Simulation summary

crystal & functional & remark & low-frequency dielectric constant \\
\hline
amorphous Zr54Si35Hf11 oxide & r2SCAN meta-GGA & a learned potential made the glass & 14.9 \\
amorphous Nb77Si23 oxide & r2SCAN meta-GGA & a learned potential made the glass & 17.3 \\
amorphous Hf–Y–Zr–O (24.7 at.% Hf, 5.8 at.% Y, 3.8 at.% Zr and 65.7 at.% O) & r2SCAN meta-GGA & a learned potential made the glass & 22.2 \\
amorphous In–Zn–O (29.8 at.% In, 12.8 at.% Zn and 57.4 at.% O) & r2SCAN meta-GGA & a learned potential made the glass & 15.7 \\
amorphous Si–Mg–O–N (32.3 at.% Si, 6.2 at.% Mg, 43.1 at.% O and 18.5 at.% N) & r2SCAN meta-GGA & a learned potential made the glass & 6.16 \\
amorphous Pb19Al15La15Te51 oxide & r2SCAN meta-GGA & a learned potential made the glass & 18.5 \\
amorphous Si–Ca–Al–O (15.4 at.% Si, 13.5 at.% Ca, 10.7 at.% Al and 60.4 at.% O) & r2SCAN meta-GGA & a learned potential made the glass & 7.80 \\
amorphous Ge20Te74Se6 & r2SCAN meta-GGA & a learned potential made the glass & 25.6 \\
amorphous Ti–Si–Ta–O (25.6 at.% Ti, 4.3 at.% Si, 3 at.% Ta and 67.2 at.% O) & r2SCAN meta-GGA & a learned potential made the glass & 23.8 \\
amorphous SiTeS (atomic ratio Si:Te:S = 46:14:40) & r2SCAN meta-GGA & a learned potential made the glass & 7.19 \\
amorphous Sn–Zn–Ga–O (27.7 at.% Sn, 5.3 at.% Zn, 2.5 at.% Ga and 64.5 at.% O) & r2SCAN meta-GGA & a learned potential made the glass & 14.1 \\
amorphous Hf65Si35 oxide & r2SCAN meta-GGA & a learned potential made the glass & 11.9 \\
amorphous Zn68Sn25Ga7 oxide & r2SCAN meta-GGA & a learned potential made the glass & 13.3 \\
amorphous SiC:H (42 at.% Si, 41 at.% C and 17 at.% H, 1.916 g/cm3) & r2SCAN meta-GGA & a learned potential made the glass & 7.18 \\
amorphous SiTeSe (atomic ratio Si:Te:Se = 23:51:26) & r2SCAN meta-GGA & a learned potential made the glass & 11.8 \\
amorphous Si39Ti31Nb30 oxide & r2SCAN meta-GGA & a learned potential made the glass & 11.1 \\
amorphous Ge–Nb–Al–Te–O (4.3 at.% Ge, 3.3 at.% Nb, 1.7 at.% Al, 23.8 at.% Te and 66.9 at.% O) & r2SCAN meta-GGA & a learned potential made the glass & 19.8 \\
amorphous Si29Ge17Te54 & r2SCAN meta-GGA & a learned potential made the glass & 14.5 \\
amorphous Al–Ba–Hf–O (28.9 at.% Al, 7.7 at.% Ba, 4.1 at.% Hf and 59.3 at.% O) & r2SCAN meta-GGA & a learned potential made the glass & 10.3 \\
amorphous Hf58La23Ta19 oxide & r2SCAN meta-GGA & a learned potential made the glass & 20.6 \\
amorphous In–Zn–Sn–Zr–O (20.8 at.% In, 14.6 at.% Zn, 4.2 at.% Sn, 2.1 at.% Zr and 58.3 at.% O) & r2SCAN meta-GGA & a learned potential made the glass & 15.5 \\
amorphous Zr95Ta5 oxide & r2SCAN meta-GGA & a learned potential made the glass & 25.7 \\
amorphous As14Ge5Sb5Se76 & r2SCAN meta-GGA & a learned potential made the glass & 11.4 \\
amorphous Si–Al–O–N (27.3 at.% Si, 14.7 at.% Al, 20.3 at.% O and 37.7 at.% N) & r2SCAN meta-GGA & a learned potential made the glass & 8.60 \\
amorphous Zr77Al23 oxynitride with 28% N & r2SCAN meta-GGA & a learned potential made the glass & 22.4 \\
amorphous B–Si–Sr–O (27 at.% B, 9.3 at.% Si, 2.3 at.% Sr and 61.4 at.% O) & r2SCAN meta-GGA & a learned potential made the glass & 4.24 \\
amorphous Si–B–Al–O (18.2 at.% Si, 12 at.% B, 6.2 at.% Al and 63.6 at.% O) & r2SCAN meta-GGA & a learned potential made the glass & 4.10 \\
amorphous Al–La–O (28.8 at.% Al, 11.2 at.% La and 60 at.% O) & r2SCAN meta-GGA & a learned potential made the glass & 12.9 \\
amorphous Si–Al–Sr–O (21.8 at.% Si, 8.9 at.% Al, 6.3 at.% Sr and 63.1 at.% O) & r2SCAN meta-GGA & a learned potential made the glass & 6.11 \\
amorphous GeSiTe (atomic ratio Ge:Si:Te = 20:22:58) & r2SCAN meta-GGA & a learned potential made the glass & 16.1 \\
amorphous Hf–Sc–O–N (26.8 at.% Hf, 8.9 at.% Sc, 59.2 at.% O and 5.1 at.% N) & r2SCAN meta-GGA & a learned potential made the glass & 21.0 \\
amorphous Si–B–O (26.1 at.% Si, 8.7 at.% B and 65.2 at.% O) & r2SCAN meta-GGA & a learned potential made the glass & 3.63 \\